Computed values

Within PBEsol, Bi replacing Ge in Mg2GeO4 (magnesium orthogermanate) (Fd-3m) (on 1 of 8 sublattice sites) is found to have a substitution energy E_sub of 3.2 eV. Within r2SCAN+D4+SOC, Cu replacing Au in SrAu3Ag2 (P6/mmm) (on 1 of 18 sublattice sites) (remark: doubtful: it includes the strain energy of another functional's geometry) is found to have a substitution energy E_sub of 0.5 eV. Within r2SCAN, Co replacing Cu in Ag2CuSnSe4 (I-4) (on 1 of 4 sublattice sites) is found to have a substitution energy E_sub of -0.3 eV. Si replacing As in ScZr2As (Cmcm) (on 1 of 6 sublattice sites) was studied in PBEsol, where its substitution energy E_sub equals 0.9 eV. Within PBEsol, Ta replacing Te in Fr4TeO5 (I4) (on 1 of 4 sublattice sites) (remark: doubtful: the cell's symmetry or starting geometry may have kept it from a lower structure) is found to have a substitution energy E_sub of -4.8 eV. S substituting for Sb in U2SbN2 (P-3m1) (1 in 6) was studied in MACE-MPA-0 (machine-learned potential), where its substitution energy E_sub equals -1.8 eV. Pd replacing Mn in Heusler Co2MnGa (Fm-3m) (on 1 of 8 sublattice sites) was studied in PBEsol, where its substitution energy E_sub equals 0.8 eV. Within PBEsol, Zn replacing Ga in HfZr2Ga2 (P4/mbm) (on 1 of 12 sublattice sites) is found to have a substitution energy E_sub of 1.1 eV.